DFT results

Ag3Zn4 [I4/mmm]; GGA-PBEsol; theoretical energy band gap 0.00 eV
MoNbSSe3 [P3m1]; HSE06+D3(BJ); bulk modulus 66 GPa
Cu4Al [Cmmm]; PET-OMat-S (machine-learned potential); formation energy per atom 0.09 eV per atom
WMo4C5 [P-6m2]; optB86b-vdW; formation energy per atom -0.23 eV per atom